Relaxed structures from a DFT study of Al on Si's site near the interface of SiO2 on the polar faces of Al0.25Ga0.75N

They can include metastable forms and reference structures, such as a clean host or a free molecule. Learned potentials proposed many of the starting structures, and made any amorphous part.

A periodic cell (Al21Ga59H6N75O73Si32, charge +2, net moment 1 μB), relaxed in r2SCAN:
266
Lattice="11.4786 0 0 -0.4415 11.4701 0 0.8757 -0.6175 24.9292" pbc="T T T"
N 2.315 8.819 0.433
N 8.528 7.179 0.498
N 4.632 11.058 0.584
N 9.435 4.156 0.707
N 3.333 5.696 0.745
N 0.195 6.423 0.712
N 5.433 7.931 0.689
N 6.297 4.954 0.797
N 7.79 10.315 0.844
N 1.883 0.392 0.867
N 10.379 1.117 0.939
N 7.243 1.911 0.851
N 4.156 2.683 0.91
N 1.058 3.373 0.865
N 10.765 9.548 0.86
Ga 10.332 7.698 1.248
Ga 4.101 9.299 1.227
Ga 6.806 0.088 1.349
Ga 3.749 0.839 1.308
Ga 8.101 5.422 1.32
Ga 1.944 7.018 1.281
Ga 7.242 8.512 1.324
Al 1.064 10.043 1.294
Ga 9.033 2.387 1.423
Ga 2.808 3.948 1.447
Ga 11.191 4.684 1.368
Al 5.034 6.196 1.431
Al 9.494 10.84 1.447
Al 0.601 1.637 1.469
Ga 5.93 3.183 1.463
N 10.302 7.709 3.226
N 4.127 9.221 3.226
N 1.124 9.971 3.21
N 6.794 0.087 3.299
N 3.744 0.851 3.278
N 0.645 1.632 3.332
N 11.199 4.681 3.309
N 8.07 5.447 3.281
N 5.028 6.219 3.31
N 1.998 7.004 3.267
N 7.182 8.476 3.269
N 9.463 10.784 3.321
N 8.996 2.4 3.364
N 5.931 3.208 3.385
N 2.834 3.986 3.373
Ga 1.97 0.318 3.886
Ga 10.344 1.111 3.944
Ga 4.152 2.645 3.948
Al 6.344 4.969 3.936
Al 3.282 5.739 3.929
Ga 0.19 6.474 3.895
Ga 8.545 7.225 3.92
Al 5.447 7.99 3.889
Al 2.404 8.752 3.897
Ga 10.804 9.493 3.876
Ga 7.68 10.271 3.927
Ga 4.593 11.019 3.92
Ga 7.226 1.873 3.967
Ga 1.056 3.42 3.964
Ga 9.425 4.198 3.952
N 1.96 0.331 5.833
N 6.349 4.964 5.831
N 3.253 5.748 5.831
N 5.439 8.023 5.797
N 2.426 8.73 5.826
N 10.797 9.503 5.828
N 10.34 1.102 5.88
N 7.212 1.832 5.907
N 4.14 2.641 5.889
N 1.018 3.434 5.896
N 9.468 4.205 5.898
N 0.209 6.444 5.872
N 8.55 7.242 5.873
N 7.645 10.302 5.886
N 4.62 11.002 5.888
Al 1.949 6.976 6.442
Al 6.786 0.08 6.49
Ga 3.722 0.832 6.485
Ga 0.639 1.611 6.485
Ga 9.001 2.386 6.469
Ga 5.921 3.176 6.498
Ga 2.807 3.947 6.465
Al 11.21 4.689 6.473
Ga 8.104 5.455 6.53
Ga 5.034 6.241 6.512
Ga 10.331 7.736 6.483
Ga 7.199 8.502 6.513
Al 4.162 9.251 6.464
Ga 1.079 10.023 6.469
Ga 9.454 10.769 6.463
N 6.785 0.096 8.391
N 3.695 0.877 8.443
N 0.671 1.567 8.432
N 9 2.373 8.392
N 2.831 3.908 8.406
N 11.207 4.662 8.367
N 1.946 6.952 8.352
N 10.305 7.762 8.442
N 4.2 9.225 8.379
N 1.087 10.086 8.439
N 9.464 10.754 8.405
N 5.887 3.215 8.454
N 8.06 5.435 8.487
N 5.083 6.238 8.509
N 7.159 8.472 8.483
Al 4.14 2.661 8.948
Ga 2.403 8.756 8.937
Ga 10.333 1.089 8.992
Ga 7.231 1.896 9.035
Ga 1.056 3.375 9.046
Ga 9.438 4.152 9.034
Ga 3.298 5.676 9.038
Ga 0.144 6.45 8.973
Ga 7.685 10.274 9.023
Ga 4.583 11.035 9.038
Al 1.981 0.359 9.065
Al 6.339 4.939 9.138
Ga 8.538 7.229 9.119
Ga 10.807 9.531 9.104
Al 5.442 8.001 9.163
N 4.098 2.722 10.79
N 10.319 1.105 10.896
N 0.171 6.476 10.922
N 2.38 8.681 10.87
N 7.717 10.279 10.941
N 2.012 0.386 11.01
N 7.275 1.905 10.986
N 1 3.298 11.004
N 9.453 4.09 10.952
N 3.223 5.711 11.029
N 4.553 11.018 11.027
N 6.332 4.919 11.098
N 8.55 7.233 11.073
N 10.851 9.572 11.123
Al 1.904 6.952 11.208
N 5.361 8.073 11.156
Ga 6.808 0.104 11.536
Ga 3.822 0.991 11.53
Al 0.569 1.518 11.584
Al 9.036 2.349 11.584
Ga 5.841 3.072 11.588
Ga 2.772 3.887 11.634
Ga 11.21 4.652 11.551
Ga 1.211 10.056 11.63
Ga 9.447 10.824 11.589
Ga 8.157 5.393 11.668
Ga 7.224 8.537 11.712
Al 3.961 9.334 11.665
Ga 4.996 6.212 11.804
Ga 10.341 7.737 11.75
O 5.092 1.96 13.027
O 2.638 9.802 13.095
O 11.732 0.907 13.191
H 2.757 3.774 13.168
O 6.97 -0.062 13.303
O 9.347 2.119 13.272
O 11.351 5.06 13.321
H 10.492 7.823 13.29
O 8.665 5.195 13.396
O 7.534 8.908 13.477
O 5.012 6.017 13.621
O 9.101 11.019 13.758
Si 10.324 1.058 13.988
Si 7.508 10.403 14.07
Si 10.037 5.2 14.232
O 3.303 7.732 14.513
Si 5.218 2.293 14.633
O 6.381 3.46 14.719
Si 2.997 9.308 14.657
Si 4.125 6.379 14.919
O 4.377 10.103 14.853
O 3.74 2.76 15.095
O 2.958 5.267 15.163
O 10.086 6.52 15.19
O 10.095 3.939 15.271
O 10.657 1.433 15.519
O 1.146 3.259 15.544
O 5.629 1.055 15.575
O 6.9 10.478 15.577
Si 2.668 3.782 15.75
O 7.681 5.736 15.791
O 1.89 9.521 15.806
Si 5.354 10.938 15.843
Si 7.113 4.21 15.967
Si 11.12 2.912 16.065
O 4.987 6.598 16.307
Si 8.911 6.727 16.287
O 8.645 8.322 16.475
O 8.26 3.244 16.639
O 10.92 9.669 16.623
O 5.957 4.319 17.099
Si 0.956 9.366 17.143
O 2.933 3.815 17.321
Si 9.477 9.425 17.348
O 4.812 10.55 17.307
O 10.816 3.075 17.615
Si 5.557 5.812 17.646
O 8.604 10.752 17.637
O 9.375 6.202 17.741
O 1.048 7.895 17.864
Al 9.179 3.056 18.233
O 1.433 10.479 18.236
O 6.849 6.393 18.46
Si 3.092 4.615 18.697
O 4.353 5.634 18.691
O 9.89 8.911 18.836
O 8.813 1.552 18.938
Si 4.879 10.994 18.861
Si 8.431 0.024 18.979
O 1.796 5.534 18.958
Si 8.339 5.861 18.962
O 6.85 -0.145 19.137
O 4.456 0.894 19.052
O 8.442 4.291 19.203
Si 1.331 7.053 19.246
Si 1.625 -0.375 19.725
O 3.377 3.426 19.743
O 2.016 1.188 19.825
O 4.374 9.745 19.786
Si 3.494 1.839 19.961
O 2.52 7.831 20.023
O 11.128 10.911 20.142
O 11.518 6.858 20.22
Si 9.924 9.843 20.177
O 8.819 6.653 20.296
O 8.584 10.71 20.282
Si 3.192 9.125 20.709
O 2.087 10.31 20.825
Si 10.165 7.162 21.036
O 10.1 8.751 21.339
O 4.127 1.788 21.451
O 5.876 -0.244 22.053
O 3.608 8.693 22.241
Si 5.075 1.067 22.478
O 10.13 6.473 22.547
O 6.104 8.613 23.147
O 6.296 1.945 23.162
O 1.596 7.241 23.223
O 5.424 4.005 23.349
O 11.562 4.22 23.291
O 10.172 1.907 23.424
O 8.902 4.184 23.366
O 2.817 4.599 23.369
O 7.423 6.203 23.426
O 1.529 0.864 23.508
O 4.779 6.467 23.484
Si 2.671 8.368 23.543
Ga 6.01 10.352 23.543
O 8.191 -0.579 23.574
O 8.679 8.304 23.567
O 10.331 10.326 23.625
O 4.102 0.515 23.684
Ga 1.26 5.514 23.688
Si 9.023 6.739 23.688
O 1.909 9.812 23.693
Si 10.275 3.451 23.823
Ga 7.166 4.196 23.787
Ga 11.262 0.573 23.885
Si 4.251 4.981 23.892
Si 6.158 7.231 23.854
Si 2.661 -0.112 24.041
Si 8.859 9.838 24
H 8.137 1.266 24.756
H 5.098 2.12 24.825
H 1.957 2.748 24.768
H 11.586 9.027 24.769

A periodic cell (Al21Ga59H6N75O73Si32, charge +3), relaxed in r2SCAN:
266
Lattice="11.4786 0 0 -0.4415 11.4701 0 0.8757 -0.6175 24.9292" pbc="T T T"
N 2.306 8.821 0.448
N 8.502 7.164 0.483
N 4.631 11.05 0.597
N 9.412 4.143 0.701
N 3.303 5.7 0.732
N 0.168 6.43 0.715
N 5.425 7.917 0.689
N 6.25 4.885 0.754
N 7.789 10.302 0.847
N 1.894 0.402 0.872
N 10.382 1.115 0.943
N 7.234 1.889 0.876
N 1.043 3.381 0.863
N 10.763 9.546 0.854
N 4.139 2.679 0.953
Ga 10.298 7.698 1.229
Ga 4.099 9.283 1.218
Ga 3.753 0.831 1.318
Ga 11.165 4.686 1.344
Ga 8.043 5.4 1.256
Ga 1.927 7.021 1.271
Ga 7.226 8.494 1.305
Al 1.062 10.05 1.281
Ga 6.803 0.066 1.353
Ga 9.024 2.377 1.407
Ga 2.795 3.96 1.437
Al 5.026 6.165 1.386
Al 9.492 10.833 1.434
Al 0.607 1.641 1.459
Ga 5.918 3.157 1.497
N 10.287 7.711 3.221
N 4.118 9.217 3.228
N 1.113 9.975 3.209
N 6.787 0.076 3.312
N 3.738 0.845 3.296
N 0.636 1.633 3.334
N 11.184 4.683 3.301
N 8.049 5.44 3.254
N 5.019 6.208 3.289
N 1.984 7.004 3.266
N 7.172 8.472 3.263
N 9.456 10.784 3.319
N 8.989 2.394 3.364
N 5.922 3.195 3.415
N 2.821 3.987 3.374
Ga 1.963 0.314 3.881
Ga 10.338 1.108 3.934
Ga 4.135 2.642 3.949
Ga 9.405 4.202 3.926
Al 6.33 4.967 3.925
Al 3.275 5.742 3.914
Ga 0.18 6.478 3.878
Ga 8.53 7.214 3.896
Al 5.436 7.979 3.871
Al 2.396 8.752 3.888
Ga 10.798 9.49 3.864
Ga 7.675 10.258 3.917
Ga 4.585 11.007 3.921
Ga 7.221 1.861 3.967
Ga 1.046 3.425 3.951
N 1.951 0.336 5.836
N 6.34 4.967 5.827
N 3.245 5.754 5.825
N 5.429 8.022 5.79
N 2.416 8.736 5.823
N 10.789 9.509 5.824
N 10.333 1.105 5.88
N 7.208 1.833 5.912
N 4.13 2.645 5.895
N 1.01 3.439 5.892
N 9.458 4.208 5.886
N 0.199 6.451 5.865
N 8.541 7.241 5.861
N 7.641 10.301 5.884
N 4.612 11.003 5.893
Al 1.942 6.983 6.43
Al 6.778 0.078 6.487
Ga 3.717 0.835 6.482
Ga 0.633 1.618 6.478
Ga 8.994 2.393 6.46
Ga 5.913 3.182 6.49
Ga 2.801 3.957 6.456
Al 11.201 4.699 6.457
Ga 8.091 5.46 6.517
Ga 5.024 6.245 6.506
Ga 10.319 7.74 6.466
Ga 7.187 8.5 6.5
Al 4.154 9.251 6.461
Ga 1.072 10.026 6.467
Ga 9.445 10.771 6.455
N 1.942 6.962 8.345
N 6.782 0.1 8.389
N 3.691 0.884 8.442
N 0.666 1.576 8.43
N 8.997 2.381 8.389
N 2.826 3.918 8.402
N 11.201 4.672 8.357
N 10.296 7.775 8.432
N 4.193 9.229 8.379
N 1.082 10.093 8.44
N 9.459 10.763 8.402
N 5.884 3.22 8.451
N 8.054 5.443 8.479
N 5.076 6.243 8.509
N 7.153 8.477 8.476
Al 4.137 2.668 8.942
Ga 2.399 8.762 8.944
Ga 10.331 1.096 8.988
Ga 7.224 1.9 9.03
Ga 1.054 3.386 9.033
Ga 9.433 4.165 9.024
Ga 3.291 5.687 9.036
Ga 0.144 6.465 8.956
Ga 7.68 10.278 9.018
Ga 4.577 11.038 9.037
Al 1.981 0.366 9.066
Al 6.333 4.946 9.136
Ga 8.533 7.238 9.107
Ga 10.806 9.541 9.103
Al 5.435 8.006 9.162
N 4.094 2.737 10.789
N 10.316 1.115 10.891
N 9.454 4.102 10.942
N 0.161 6.503 10.901
N 2.377 8.692 10.882
N 7.716 10.288 10.936
N 2.014 0.401 11.01
N 7.273 1.913 10.981
N 1 3.313 10.991
N 3.215 5.722 11.031
N 4.55 11.027 11.021
N 6.333 4.928 11.1
N 8.546 7.244 11.063
N 10.851 9.587 11.123
Al 1.896 6.966 11.228
N 5.358 8.082 11.156
Ga 6.801 0.112 11.532
Ga 3.826 1.004 11.545
Ga 11.212 4.671 11.534
Al 0.57 1.531 11.579
Al 9.031 2.361 11.58
Ga 5.84 3.081 11.59
Ga 2.768 3.9 11.627
Ga 1.215 10.074 11.64
Ga 9.442 10.836 11.602
Ga 8.154 5.408 11.669
Ga 10.333 7.751 11.739
Ga 7.217 8.547 11.709
Al 3.959 9.349 11.677
Ga 4.991 6.224 11.809
O 5.086 1.939 13.007
O 2.658 9.837 13.107
O 11.731 0.922 13.183
H 2.741 3.771 13.167
O 6.967 -0.071 13.297
O 9.351 2.138 13.264
O 11.407 5.125 13.276
H 10.459 7.85 13.287
O 8.732 5.203 13.372
O 7.553 8.914 13.469
O 5.009 6.028 13.622
O 9.104 11.035 13.734
Si 10.325 1.076 13.984
Si 7.517 10.408 14.067
Si 10.112 5.209 14.223
O 3.25 7.714 14.466
Si 5.22 2.27 14.622
O 6.391 3.424 14.701
Si 3.001 9.299 14.666
Si 4.109 6.392 14.916
O 4.414 10.027 14.893
O 3.744 2.751 15.069
O 2.976 5.251 15.181
O 10.109 6.541 15.173
O 10.177 3.978 15.254
O 5.601 1.017 15.55
O 10.651 1.446 15.513
O 1.178 3.226 15.588
O 6.928 10.487 15.577
Si 2.693 3.763 15.776
O 7.719 5.669 15.775
O 1.91 9.525 15.826
Si 5.371 10.915 15.858
Si 7.104 4.143 15.997
Si 11.126 2.926 16.053
O 4.964 6.683 16.295
Si 8.921 6.69 16.275
O 8.666 8.289 16.497
O 10.939 9.669 16.639
O 8.111 3.147 16.73
O 5.858 4.375 17.016
Si 0.978 9.381 17.17
O 2.981 3.791 17.34
O 4.87 10.561 17.341
Si 9.502 9.398 17.364
O 10.763 3.073 17.604
Si 5.53 5.853 17.612
O 9.389 6.155 17.727
O 8.613 10.721 17.664
O 1.069 7.911 17.892
Al 9.1 3.013 18.19
O 1.452 10.512 18.249
O 6.858 6.389 18.412
Si 3.118 4.61 18.709
O 4.351 5.668 18.685
O 1.804 5.516 18.94
Si 8.335 5.854 18.943
O 9.931 8.895 18.85
Si 4.911 10.994 18.9
Si 8.471 -0.014 19.021
O 8.884 1.515 18.999
O 4.504 0.897 19.095
O 6.887 -0.144 19.193
O 8.406 4.276 19.191
Si 1.352 7.034 19.256
Si 1.67 -0.369 19.759
O 3.413 3.435 19.767
O 4.4 9.728 19.794
O 2.105 1.177 19.939
Si 3.581 1.858 20.04
O 2.552 7.794 20.033
O 11.537 6.818 20.23
Si 9.981 9.821 20.197
O 11.163 10.914 20.161
O 8.833 6.646 20.265
O 8.623 10.665 20.314
Si 3.219 9.094 20.716
O 2.104 10.262 20.834
Si 10.18 7.128 21.038
O 10.155 8.719 21.348
O 4.315 1.878 21.483
O 5.865 -0.228 22.078
O 3.631 8.663 22.243
O 10.086 6.425 22.533
Si 5.228 1.163 22.568
O 5.356 4.149 23.241
O 1.556 7.29 23.249
O 6.13 8.625 23.166
O 6.419 1.963 23.347
O 11.5 4.249 23.299
O 10.187 1.892 23.415
O 8.806 4.104 23.389
O 2.759 4.663 23.361
O 7.398 6.226 23.403
O 1.561 0.879 23.519
O 4.698 6.567 23.526
Ga 6.023 10.36 23.543
O 8.207 -0.573 23.581
O 8.727 8.312 23.552
Si 2.692 8.369 23.55
O 10.349 10.331 23.644
O 4.149 0.599 23.71
Ga 7.051 3.764 23.727
Ga 1.201 5.552 23.674
Si 8.963 6.723 23.661
O 1.983 9.844 23.693
Si 10.224 3.443 23.807
Si 6.154 7.219 23.839
Ga 11.294 0.576 23.868
Si 4.203 5.049 23.864
Si 2.722 -0.076 24.038
Si 8.869 9.835 23.999
H 8.094 1.239 24.779
H 1.946 2.756 24.766
H 11.585 9.022 24.761
H 5.098 2.105 24.869

A periodic cell (Al21Ga59H6N75O73Si32, charge -1), relaxed in r2SCAN:
266
Lattice="11.4786 0 0 -0.4415 11.4701 0 0.8757 -0.6175 24.9292" pbc="T T T"
N 2.298 8.824 0.442
N 8.493 7.159 0.482
N 4.619 11.05 0.577
N 9.404 4.143 0.678
N 6.242 4.879 0.742
N 3.296 5.702 0.715
N 0.161 6.431 0.699
N 5.419 7.917 0.681
N 1.033 3.38 0.84
N 10.752 9.551 0.834
N 7.784 10.31 0.832
N 1.879 0.407 0.855
N 10.373 1.118 0.919
N 7.225 1.89 0.859
N 4.133 2.682 0.943
Ga 10.293 7.698 1.23
Ga 4.093 9.287 1.216
Ga 6.79 0.071 1.345
Ga 3.742 0.835 1.309
Ga 11.156 4.685 1.34
Ga 8.031 5.391 1.257
Ga 1.922 7.017 1.269
Ga 7.22 8.501 1.304
Al 1.05 10.056 1.273
Ga 9.013 2.378 1.404
Ga 2.786 3.958 1.425
Al 5.02 6.158 1.377
Al 9.483 10.841 1.433
Al 0.593 1.643 1.455
Ga 5.91 3.154 1.498
N 8.039 5.436 3.239
N 1.978 6.997 3.25
N 10.278 7.707 3.203
N 7.164 8.471 3.248
N 4.11 9.214 3.212
N 1.105 9.972 3.187
N 6.777 0.078 3.291
N 3.729 0.843 3.276
N 0.629 1.634 3.316
N 8.977 2.394 3.343
N 11.175 4.676 3.28
N 5.011 6.203 3.273
N 9.447 10.784 3.301
N 5.913 3.194 3.405
N 2.812 3.984 3.353
Ga 1.954 0.317 3.878
Ga 10.327 1.113 3.931
Ga 4.126 2.642 3.949
Ga 9.398 4.197 3.929
Al 6.324 4.961 3.927
Al 3.267 5.731 3.914
Ga 0.167 6.468 3.877
Ga 8.52 7.21 3.893
Al 5.428 7.974 3.863
Al 2.385 8.747 3.876
Ga 10.785 9.489 3.858
Ga 7.663 10.263 3.914
Ga 4.576 11.011 3.918
Ga 7.212 1.863 3.971
Ga 1.039 3.424 3.954
N 1.946 0.328 5.816
N 6.334 4.958 5.817
N 3.241 5.734 5.812
N 0.193 6.436 5.844
N 8.532 7.234 5.84
N 5.423 8.012 5.767
N 2.411 8.72 5.793
N 10.779 9.498 5.798
N 10.322 1.103 5.858
N 7.195 1.831 5.9
N 4.123 2.638 5.878
N 1.01 3.435 5.881
N 9.454 4.203 5.869
N 7.628 10.299 5.863
N 4.603 10.998 5.875
Al 1.937 6.964 6.421
Al 4.147 9.241 6.443
Ga 1.064 10.013 6.446
Ga 9.438 10.768 6.445
Al 6.77 0.078 6.485
Ga 3.707 0.836 6.492
Ga 0.623 1.611 6.473
Ga 8.985 2.389 6.465
Ga 5.898 3.174 6.512
Ga 2.799 3.935 6.489
Al 11.195 4.682 6.465
Ga 8.09 5.451 6.522
Ga 5.019 6.234 6.51
Ga 10.313 7.73 6.463
Ga 7.183 8.495 6.495
N 11.2 4.65 8.346
N 1.942 6.934 8.313
N 4.184 9.21 8.342
N 6.769 0.099 8.369
N 3.679 0.879 8.433
N 0.655 1.565 8.404
N 8.984 2.381 8.378
N 2.841 3.884 8.427
N 10.293 7.754 8.404
N 1.074 10.066 8.395
N 9.449 10.755 8.373
N 5.871 3.218 8.459
N 8.053 5.436 8.465
N 5.074 6.233 8.493
N 7.146 8.47 8.451
Ga 2.39 8.735 8.912
Al 1.959 0.342 9.032
Ga 10.315 1.092 8.971
Ga 7.211 1.901 9.045
Al 4.147 2.643 9.043
Ga 9.43 4.16 9.038
Ga 3.29 5.665 9.048
Ga 0.137 6.447 8.956
Ga 7.666 10.275 8.998
Ga 4.562 11.024 9.025
Ga 1.05 3.369 9.059
Ga 8.527 7.232 9.11
Al 5.431 8 9.145
Ga 10.788 9.525 9.075
Al 6.341 4.944 9.15
N 2.369 8.657 10.837
N 1.95 0.338 10.929
N 10.302 1.112 10.866
N 4.153 2.658 10.895
N 0.173 6.468 10.876
N 7.703 10.286 10.909
N 7.267 1.907 10.976
N 1.021 3.281 11.001
N 9.448 4.107 10.951
N 3.226 5.696 11.024
N 8.555 7.249 11.046
N 4.532 10.984 10.964
N 6.36 4.96 11.082
N 5.359 8.073 11.121
N 10.827 9.562 11.066
Al 1.897 6.928 11.214
Ga 6.773 0.101 11.483
Al 0.564 1.5 11.546
Ga 11.225 4.647 11.548
Ga 9.439 10.829 11.54
Ga 3.72 0.896 11.596
Al 9.026 2.361 11.551
Al 3.953 9.322 11.641
Ga 1.184 10.026 11.567
Ga 5.889 3.13 11.701
Ga 2.796 3.846 11.695
Ga 8.189 5.422 11.697
Ga 10.346 7.734 11.739
Ga 7.226 8.542 11.683
Ga 5.005 6.215 11.78
O 11.713 0.89 13.148
O 2.664 9.705 13.08
O 9.365 2.184 13.236
H 2.791 3.844 13.215
H 10.578 7.866 13.247
O 6.896 -0.077 13.258
O 11.428 5.134 13.279
O 3.867 0.948 13.384
O 8.752 5.383 13.421
O 7.535 8.933 13.449
O 5.75 2.856 13.489
O 5.008 6.163 13.608
O 9.063 11.071 13.713
Si 10.313 1.098 13.939
Si 7.483 10.435 14.022
Si 10.143 5.288 14.229
Si 4.77 1.887 14.335
O 3.145 7.695 14.591
Si 2.998 9.297 14.662
Si 4.117 6.43 14.914
O 4.447 9.929 14.927
O 3.046 5.263 15.24
O 10.265 6.638 15.195
O 3.756 2.743 15.25
O 10.192 4.082 15.299
O 5.548 0.991 15.458
O 10.666 1.493 15.457
O 1.188 3.287 15.543
O 6.938 10.517 15.554
Si 2.702 3.783 15.797
O 1.933 9.623 15.849
Si 5.37 10.926 15.819
Si 11.144 2.979 15.99
O 7.985 5.739 16.064
O 5.01 6.768 16.275
Si 9.148 6.897 16.305
O 8.779 8.488 16.432
O 8.132 2.878 16.587
O 10.995 9.871 16.713
Si 7.569 4.333 16.793
O 5.993 4.483 17.049
Si 1.026 9.491 17.197
O 4.916 10.611 17.34
O 2.881 3.851 17.389
Si 9.532 9.595 17.373
O 10.846 3.009 17.568
Si 5.549 5.968 17.583
O 8.641 10.905 17.723
O 9.57 6.569 17.845
O 1.065 8.003 17.911
Al 9.197 2.82 18.016
O 1.519 10.576 18.321
O 8.299 4.463 18.426
O 6.856 6.594 18.418
Si 3.132 4.67 18.722
O 4.375 5.724 18.653
Si 8.372 6.082 18.82
Si 5.373 -0.438 18.893
O 9.9 9.022 18.854
O 1.843 5.606 19.01
Si 8.465 0.101 19.112
O 4.498 0.924 19.105
O 8.835 1.644 19.175
O 6.892 -0.114 19.252
Si 1.35 7.12 19.272
Si 1.716 -0.302 19.824
O 3.471 3.498 19.781
O 4.412 9.746 19.767
O 2.119 1.257 19.991
Si 3.618 1.912 20.06
O 2.516 7.902 20.065
O 11.523 6.875 20.229
Si 9.977 9.879 20.232
O 11.221 10.907 20.248
O 8.849 6.458 20.307
O 8.655 10.765 20.381
Si 3.255 9.169 20.743
O 2.186 10.375 20.902
Si 10.162 7.114 21.049
O 10.053 8.703 21.323
O 4.376 1.929 21.488
O 5.783 -0.265 22.077
O 3.655 8.678 22.252
O 10.087 6.435 22.547
Si 5.252 1.157 22.579
O 5.357 4.175 23.229
O 1.567 7.298 23.229
O 6.16 8.625 23.153
O 11.481 4.272 23.275
O 2.759 4.685 23.336
O 6.454 1.921 23.367
O 10.204 1.906 23.372
O 8.783 4.09 23.372
O 7.396 6.241 23.391
O 1.545 0.866 23.483
O 4.679 6.597 23.53
Ga 6.012 10.364 23.518
O 8.2 -0.576 23.562
O 8.742 8.314 23.56
Si 2.704 8.372 23.551
O 10.334 10.339 23.597
O 4.123 0.653 23.711
Ga 7.023 3.7 23.73
Ga 1.199 5.56 23.678
Si 8.954 6.726 23.675
O 1.994 9.848 23.682
Si 10.213 3.45 23.792
Si 4.209 5.061 23.844
Si 6.149 7.224 23.835
Ga 11.281 0.579 23.871
Si 2.716 -0.064 24.022
Si 8.864 9.844 23.989
H 1.939 2.751 24.744
H 11.572 9.026 24.743
H 8.063 1.244 24.762
H 5.101 2.105 24.859
